Calculated properties

compound  space group  case  theory  lattice parameter a [Å]  b lattice parameter [Å]  unit-cell parameter c [Å]  density ρ [g/cm^3]  mean nearest-neighbor separation [Å]  shortest bond length from Ti to its first coordination sphere [Å]
Ti$_{2}$NbMoAl$_{12}$  Pmmm  -1.5% biaxial strain in the (100) plane  GGA-PBEsol  3.839  7.488  8.385  4.190  2.677  2.676